{"compound": "trigonal La₂CBr", "space_group": "P3̄m1", "method": "r²SCAN", "density [g/cm³]": 6.13, "energy above competing phases [meV/atom]": 23, "cohesive energy [eV/atom]": 5.28, "states at Fermi level [per eV per atom]": 0.31}
{"compound": "shandite-type Ni₃In₂Se₂", "method": "r2SCAN+rVV10", "magnetic moment [μB/atom]": 0.0}